Computed values

r²SCAN predicts that AgSbSn (space group I4mm) has a resistivity times mean free path, ρλ (along c) of 14.66 10⁻¹⁶ Ω m². PBEsol gives Cs$_2$GeCl$_2$Br$_2$ (space group I4/mmm) an elastic constant C13 of 7.80 GPa, an elastic constant C33 of 32.81 GPa, an elastic constant C44 of 3.68 GPa, a Poisson's ratio (Hill average) of 0.311, a longitudinal speed of sound in a polycrystal of 2.778 km/s and a transverse speed of sound in a polycrystal of 1.455 km/s. PBEsol gives Ga$_3$InSbAs$_3$ (space group Pm) a bulk modulus of 60 GPa. HSE06+BSE gives Ag$_2$RbKO$_4$ (space group Amm2) (at 2.5 GPa) a binding energy of the lowest direct exciton of 1.915 eV. HISS+SOC gives Sn2Mg2S3Se (space group Pmm2) a calculated smallest direct gap of 0.820 eV and a hole mass (harmonic mean over directions) of 0.472 m_e. PET-OMAD-S (machine-learned potential) gives Ti$_2$NbC$_2$ (space group R$\bar{3}$m) (remark: doubtful: the cell is unstable against strain in DFT) a shear modulus (Hill average) of 90.23 GPa, a Young's modulus (Hill average) of 230.4 GPa, an elastic constant C11 of 377.0 GPa, an elastic constant C12 of 87.42 GPa, an elastic constant C13 of 82.79 GPa and an elastic constant C33 of 298.9 GPa. r²SCAN gives RhTi$_5$ (space group P4/mmm) a resistivity from phonons at 300 K (in the basal plane) of 46.90 μΩ cm, a resistivity from phonons at 300 K (along c) of 157.0 μΩ cm, an electron-phonon coupling constant λ of 1.119 and an electrons' mean free path at 300 K of 1.911 nm. PET-OMat-S (machine-learned potential) gives Ag$_2$BaGe$_3$ (space group P6/mmm) a bulk modulus of 54 GPa. r2SCAN+D3(BJ)-ATM predicts that Li$_2$BrClF$_8$ (space group P$\bar{4}$) (remark: doubtful: it relaxed to a cell whose proportions differ from the given one's by over 8%) has a mean electronic relative permittivity of 2.348, a long-wavelength refractive index (mean over directions) of 1.532 and a birefringence (extraordinary less ordinary index) of -0.292. LAK gives In$_4$SbP$_3$ (space group Pm$\bar{3}$m) a calculated band gap of 0.00 eV. EAM (force field) predicts that CoPdNi2 (space group R3m) (+2.4% biaxial strain in the (0001) plane) (remark: without LO-TO splitting) has a highest zone-center phonon of 291 cm⁻¹. r²SCAN predicts that CdHgSe2 (space group Pmn21) (remark: doubtful: the gap is so narrow that the bands may be crossed or inverted) has a calculated band gap of 0.12 eV. GW (G₀W₀@r2SCAN) gives manganese tantalate (space group C2/m) a calculated band gap of 4.10 eV. PET-OMat-S+D3(BJ) (machine-learned potential) gives ZrS3 (space group P21/m) (-2% uniaxial strain along [100]) a lowest optical phonon at the zone centre (negative if imaginary) of 70.03 cm⁻¹. BEEF-vdW predicts that GeInSbSe (space group P3m1) has a volume of 32.1 Å³ per atom. MACE-MPA-0+D3(BJ) (machine-learned potential) predicts that arsenic sulfoiodide (space group C2/m) (on the lattice of SbSI) (remark: without LO-TO splitting) has a highest zone-center phonon of 360 cm⁻¹. LDA (VWN) predicts that InLa$_2$SrN (space group P4/mmm) has a density of states within about 0.4 eV of the Fermi level of 0.650 states/eV per atom. HSE06 predicts that Sn$_2$Ca$_4$SeS$_7$ (space group Pm) has a volume of 23.2 Å³ per atom. HISS predicts that TiZrHfN$_3$ (space group P6$_3$mc) has a density of states within about 0.4 eV of the Fermi level of 0.236 states/eV per atom. HISS predicts that SnSrBaS$_4$ (space group Ama2) has an electron effective mass of 0.44 electron masses. HSE06 gives Ti$_3$Ba$_2$O$_8$ (space group C2/m) a mean distance from Ba to its 3 nearest neighbours of 2.548 Å. PET-OMat-S (machine-learned potential) gives Au$_4$SrP$_2$ (space group R$\bar{3}$m) (remark: without LO-TO splitting) a highest zone-center phonon of 208 cm⁻¹. PBEsol gives Na$_2$KH$_3$F$_6$ (space group C2/m) an electron effective mass of 0.62 electron masses. r²SCAN gives FrCs2I3Cl6 (space group C2/m) a density of 4.077 g/cm³, a mean distance to the nearest neighbour of 2.841 Å, a lattice constant a of 17.06 Å, a lattice constant b of 6.384 Å, a lattice constant c of 8.466 Å and a β of the conventional cell of 107.0 °.